DFT results

| Crystal | Space group | Functional | Calculated energy band gap [eV] |
|---|---|---|---|
| Nb3Ru | Fm-3m | rSCAN | 0.00 |
| Ca$_{4}$BiTe$_{2}$Br | I4/mmm, No. 139 | DFT (r2SCAN) | 1.45 |